[HSE06 ΔSCF on r2SCAN+rVV10 geometries] gaseous bis(hexafluoroacetylacetonato)palladium (Pd(hfac)2), C atom (bonded to 3 F and C; one of 4 alike), free molecule (remark: its lab check passed, but lacked some of these elements): C 1s BE (vs. E_vac, one-point calibration to experiment) = 298.94 eV, C 1s core-level shift with respect to C bound to 4 H atoms in gaseous CH₄ = 8.09 eV
[rev-vdW-DF2] Ag in place of one Ta atom 4.0 Å below the Al-terminated Al3Ta(110) surface (remark: this method missed its lab check on pure metals): Ag-for-Ta substitution energy vs. solid silver and tantalum = 1.57 eV
[PBEsol on HSE06 geometries] alpha-quartz SiO₂ in P3₂21, Feᵢ, charge +1, spin 3/2, about C2 symmetry, nucleus: Si with 4 O at 1.60 to 1.65 Å, 3.25 Å from the atom with the most spin, mean of 2 alike: net spin within the atom's Voronoi cell = 0.001 electrons
[HSE06 on r2SCAN geometries] amorphous Ga₂O₃ (a-Ga₂O₃), O atom (neighbours Ga at 1.88 Å (which has 5 O), Ga at 1.90 Å (5 O), Ga at 1.95 Å (5 O); H at 2.21 Å; 2.21 Å from the defect) at interstitial H (charge 0; as H on metal; nearest metals Ga at 1.8 Å, Ga at 2.5 Å, Ga at 2.5 Å, Ga at 2.8 Å and Ga at 3.0 Å) (remark: a learned potential made the glass; this form is never the stable one in HSE06): ¹⁷O a_iso = -42.9 MHz, smallest-magnitude principal value of the ¹⁷O hyperfine tensor = -32.0 MHz, intermediate-magnitude ¹⁷O A-tensor principal component = -32.4 MHz, principal value of A(¹⁷O) with the largest magnitude = -64.3 MHz
[rev-vdW-DF2] CH3C(C)CH adsorbed on Ru(0001) precovered with 2.0 CN per nm², 1.02 nm² cell: net QTAIM charge on the adsorbate = -0.72 e, adsorption-induced work function change = -0.55 eV, highest unscaled harmonic adsorbate frequency ω_max = 3028 1/cm
[r2SCAN ΔSCF] zircon (ZrSiO₄), v_{O}, charge 0, atom: Si with 3 O at 1.67 to 1.68 Å, 1.4 Å from the defect (remark: such values missed their lab check; the frozen core may make Si's shifts 10 to 20% too large): Si 2p BE shift vs. pristine crystal = -1.18 eV, Si 2p initial-state CLS vs. defect-free bulk = -0.47 eV, final-state relaxation contribution to the Si 2p BE shift from the perfect-lattice value = -0.71 eV
[HSE06 on r2SCAN+rVV10 geometries] isolated slab with 6 metal-atom layers built from bulk P21/c ZrO₂ in the (001) orientation, uncapped, biaxial strain: +3% (remark: not checked against measurements; the k-mesh can miss a band edge): mean IE of the two faces = 7.83 eV, electron affinity referenced to the mean vacuum level of the two surfaces = 2.75 eV, theoretical band-gap energy (counting any surface states) = 5.1 eV
[r2SCAN+rVV10] Si(100)-(2×1), with one F on each dimer atom, etch step (*O)(*Si)(*SiF)SiF + HF(g) → (*Si)(*SiF)SiF2···*OH (HF adding across the Si-O back bond; O inserted in one of its back bonds), 1.18 nm² cell: Si-F distance at the transition state (a bond that the reaction forms) = 1.93 Å, O-H distance at the transition state (a bond that the reaction forms) = 1.15 Å, fluorine–hydrogen separation in the transition state for the bond that breaks = 1.24 Å, TS imaginary frequency (lower bound) = 763 1/cm
[r2SCAN on r2SCAN+rVV10 geometries] amorphous Si2N2O, reaction Si-O + HCl → Si-Cl + H-O of one molecule with one Si-O bond, at one 1.63 Å bond picked for a low transition state, with the attacked Si bonded to 3 O and 1 N, and the leaving O to 2 Si at an angle of 122° to the bond (remark: not checked against measurements; a learned potential made the glass): E(pre-reaction complex) − E(empty glass) − E(free molecule) = 0.31 eV
[harmonic transition-state theory on optB88-vdW//rev-vdW-DF2] reaction Al(CH3CH(CH2)CH3)3I* → Al(CH3CH(CH2)CH3)2I* + CH3CH(CH2)CH3* on Al-terminated θ-CuAl2(001) (remark: the same calculation in rev-vdW-DF2 missed its lab check on barriers; only an estimate, as no saddle converged): log10(kf/s⁻¹) at 200 °C = 9.5, log10(kf/s⁻¹) at 300 °C = 10.1, log10(kf/s⁻¹) at 400 °C = 10.6, log10 of the reverse reaction rate per site in s⁻¹ at unit coverages and 300 °C = 5.7
[ωB97M(2)//PBE0-D3(BJ)] gas-phase reaction Ir(MeCp)(C2H4)2 → Ir(C2H4)2 + MeCp (remark: not checked against measurements; far from the other functionals): bond dissociation enthalpy at 298 K = 396.4 kJ/mol
[HSE] InGaZnO4 in P2/m, Mn on Ga's site, Ga and Zn ordered in rows, charge +2, spin 1, about Cs symmetry, nucleus: In with 6 O at 2.13 to 2.28 Å, 3.61 Å from the atom with the most spin, mean of 2 alike (remark: the isotropic part lacks core polarization): ¹¹⁵In hyperfine A-tensor eigenvalue with the smallest absolute value = 4.27 MHz, A(¹¹⁵In) principal value (second largest in magnitude) = 4.43 MHz, principal ¹¹⁵In hyperfine coupling constant of largest magnitude = 8.18 MHz
[a collision-limit estimate on ωB97M-V//PBE0-D3(BJ) with Lindemann falloff] gas-phase reaction Mo(N(CH3)2)4 → Mo(N(CH3)2)3 + N(CH3)2 (remark: not checked against measurements; the products need a change of spin): decadic logarithm of the maximum rate coefficient in s⁻¹ at 300 °C in 100 Pa of N₂ = -5.5
[r2SCAN+rVV10] (21-30)-plane 180° domain wall of wz-GaN, stepped IDB* (a kink each 2½ cells), propagating through movement of those kinks, under +5% c-plane biaxial strain (remark: not checked against measurements): DW energy = 284 mJ/m², domain-wall migration barrier per unit area = 148.1 mJ/m², critical field for barrierless motion of the entire domain wall at 0 K = 21 MV/cm, polarization change across the domain wall = 234.5 μC/cm²
[PBEsol + non-self-consistent spin-orbit coupling on rescaled r2SCAN geometries] Mo₃Al in Pm-3n, free-standing 0.93 nm thick (100) film, 7 atomic planes, top and bottom surfaces both Al/Mo-terminated, 300 K, in-plane transport along the more conductive <100> direction (remark: not checked against measurements): ballistic conductance per unit width G/W = 7.35 G₀/nm, ballistic Landauer conductance per cross-sectional area G/A = 0.617 ×10¹⁵ S/m², Sharvin conductance per unit area relative to the bulk value = 1.11, conductivity relative to bulk at the same constant relaxation time = 0.836
[ωB97M-V//r2SCAN+rVV10] MgCl2(10-14), ligand transfer Cl* + H(Me2amd) → Me2amd* + HCl (Me2amd = N,N'-dimethylacetamidinate), which hands Me2amd to a top Mg atom (originally bonded to 5 Cl), 1.56 nm² cell (remark: not checked against measurements; the product has a lower form): E_rxn, isolated reactants to isolated products = 0.96 eV, reaction energy of the product desorption step = 0.63 eV
[scalar-relativistic Hartree-Fock] an isolated pair of neutral Xe and Pt atoms, lowest electronic state found, relative to the separate atoms (remark: not checked against measurements; lacks spin-orbit coupling, which matters here): interatomic potential at 1.2 Å = 144.9 eV, interatomic potential at 1.3 Å = 93.68 eV, interatomic potential at 1.4 Å = 60.96 eV, interatomic potential at 1.5 Å = 39.82 eV, interatomic potential at 1.6 Å = 26.02 eV, interatomic potential at 1.8 Å = 10.98 eV
[r2SCAN+rVV10//rev-vdW-DF2] net ALD reaction MoCl₅(g) + 13/12 Si₃H₈(g) → MoSi₂(s) + 13/3 H₂(g) + 5/4 SiCl₄(g) (remark: this method missed its lab check, putting depositions too far uphill): reaction energy (electronic) = -5.42 eV, free energy of reaction, ΔGr, at 200 °C and a partial pressure of 1 bar for each gas = -6.97 eV, free energy of reaction, ΔGr, at 300 °C and a partial pressure of 1 bar for each gas = -7.25 eV, free energy of reaction, ΔGr, at 400 °C and a partial pressure of 1 bar for each gas = -7.54 eV
[PBE0-D3(BJ)] gaseous AlMe2Cl(thf), thf: tetrahydrofuran: distance from the central Al to the ligand C atom = 1.958 Å, distance from the central Al to the ligand Cl atom = 2.175 Å, distance from the central Al to the ligand O atom = 1.950 Å, IAO partial charge of the central Al atom = 1.07 e, Bader charge of the central Al atom = 2.38 e
[ωB97M-V//PBE0-D3(BJ)] gas-phase reaction GeH3(NHtBu) → GeH3(NH2) + Me2C=CH2 (remark: not checked against measurements): one-step enthalpy of the transition state relative to the reactants at 298 K = 281.6 kJ/mol, one-step Gibbs energy of the transition state relative to the reactants at 298 K and 1 bar = 281 kJ/mol, one-step Gibbs energy of the transition state relative to the reactants at 500 K and 1 bar = 281 kJ/mol, one-step Gibbs energy of the transition state relative to the reactants at 700 K and 1 bar = 281 kJ/mol
[rev-vdW-DF2//r2SCAN+rVV10] amorphous HfO₂ film surface with an areal OH density of 6.7/nm², reaction O-H* + Ru(EtCp)2 → O-Ru(EtCp)* + EtCpH (Ru(EtCp)2 = bis(ethylcyclopentadienyl)ruthenium), cell footprint 1.19 nm² (remark: r2SCAN+rVV10 missed its lab check on barriers; crowded by its periodic images; one patch of a glass that a learned potential made): barrier height measured from the adsorbed state = 1.98 eV
[r²SCAN] asymmetric 43.2° grain boundary (5 -8 4)/(-10 -2 1) (Σ35) in CsCl-type IrAl: area-normalised excess volume = 0.46 Å, minimum Al-Al distance = 2.56 Å, min. Al-Ir interatomic distance, d_min = 2.40 Å, minimum Ir-Ir distance = 2.65 Å
[HSE] missing O atom with 2 H atoms added, near the boundary of amorphous Al₂O₃ on amorphous SiO₂, distance from interface 1 into the amorphous Al₂O₃: 1.2 Å (remark: one site in one model; a nearby site is lower; a lower state of another sort isn't counted; not checked against measurements): interstitial-H binding energy (positive if bound) relative to 2 separate H_i 2.1 Å into amorphous Al₂O₃, Fermi energy at the a-Al₂O₃ CBM = -0.84 eV
[RPBE//rev-vdW-DF2] reaction Mo(CH2CHCH2)Cp(CO)2(g) + 18 H2O(g) → Mo(s) + 10 CO2(g) + 23 H2(g) (remark: this method missed its lab check, putting depositions too far uphill): reaction energy (electronic) = 6.47 eV, free energy of reaction, ΔGr, at 200 °C and a partial pressure of 1 bar for each gas = -4.53 eV, free energy of reaction, ΔGr, at 300 °C and a partial pressure of 1 bar for each gas = -5.99 eV, free energy of reaction, ΔGr, at 400 °C and a partial pressure of 1 bar for each gas = -7.51 eV
[B2GP-PLYP-D3(BJ)//ωB97X-D3(BJ)] the gas-phase dissociation CuCp(SMe2) → CuCp + Me2S (remark: not checked against measurements): energy required to break the bond at T = 0 K = 1.74 eV
[r2SCAN ΔSCF on HSE06 geometries] SiO₂/4H-SiC(11-20) stack, Si atom (bonded to 3 O at 1.62 to 1.63 Å and 1 Si at 2.46 Å; 1.3 Å from the defect's centre; 4.5 Å into the amorphous SiO2 from the interface) at an O vacancy (charge 0; 4.0 Å into the amorphous SiO2 from the interface) in a stack (remark: atoms' shifts narrowly missed their lab check; one small model of the interface; the frozen core made Si's shifts 12% too large in test molecules): ΔEB(Si 2p) relative to the same atom in the defect-free system = -0.70 eV
[r2SCAN-D4//ωB97X-D3(BJ)] gas-phase dissociation SiF(NHMe) → Si(NHMe) + F (remark: not checked against measurements): energy required to break the bond at T = 0 K = 6.20 eV
[RPBE//r2SCAN+rVV10] Cl/Si(001)-(2×1), reaction SiH4(g) + Cl* → H* + SiH3Cl(g) (exchange with a surface group; the two bonds swap partners) at a surface Ge atom next to Si, cell cross-section 2.36 nm² parallel to the surface (remark: not checked against measurements; other bonds change too): energy of reaction between isolated reactants and isolated products = -0.37 eV, E_rxn with the gaseous product still adsorbed, relative to the separated reactants = 0.68 eV
[rev-vdW-DF2//r2SCAN+rVV10] amorphous Si3N4 with 4.3 NH2 and 4.3 NH per nm², carrying the product of N-H* + Ru(EtCp)2 → N-Ru(EtCp)* + EtCpH, reaction Ru(EtCp)* + H2 → RuH* + EtCpH, cell footprint 1.16 nm² (remark: not checked against measurements; its edge-sharing tetrahedra may be unusually reactive; one patch of a glass that a learned potential made; the precursor's own reaction is doubtful; the slab has a lower form): barrier height measured from the adsorbed state = 0.81 eV, ΔETS (vs. separated reactants) = 0.72 eV, ΔE, separated reactants → separated products = 3.26 eV, ΔE_rxn (separated reactants → separated products, surface annealed) = 2.53 eV
[r²SCAN] amorphous InGaZnO_x (In/Ga/Zn molar ratio 3/1/2), Zn atom (neighbours O at 1.89, 2.03 and 2.08 Å; H at 1.63 Å; nearest metal Ga at 2.99 Å; 1.63 Å from the defect) at an O vacancy holding two H (charge 0; as two H on metals; the missing O was bonded to 1 In, 1 Ga and 2 Zn; nearest metals Zn at 1.9 Å, Ga at 1.9 Å, Zn at 2.2 Å, In at 2.8 Å and Ga at 3.4 Å) (remark: such values missed their lab check; a learned potential made the glass): ⁶⁷Zn quadrupolar coupling constant C_Q = 26.2 MHz, electric field gradient asymmetry parameter = 0.51
[optB86b-vdW on r2SCAN geometries] Mo2C in Pbcn, Co migration by the vacancy mechanism, on Mo's site, paired with a vacancy of Mo, axes a < c < b (remark: not checked against measurements): Eb(solute–vacancy), with Eb > 0 for attraction = 0.41 eV
[GGA-PBEsol] Ir in Fm-3m, randomly placed Si atoms on Ir sites, defect-to-lattice-site ratio 5.8:100: density of states at the Fermi level = 0.87 states/(eV atom)